Computed values

MoNb/a-SiO2 interface; r²SCAN (remark: a learned potential made the glass); W_sep (unrelaxed): 1.961 J/m^2
Nb3Zr on amorphous SiO2; r²SCAN (remark: a learned potential made the glass; the effective work function missed its lab check); W_sep (unrelaxed): 2.183 J/m^2